First-principles data

Ba2SnTiO6 (space group No. 225), -4.5% uniaxial strain along [110] | rigid-ion Morse (force field) | energy relative to the unstrained cell: 22.02 meV/atom | uniaxial stress, positive in tension: -12.06 GPa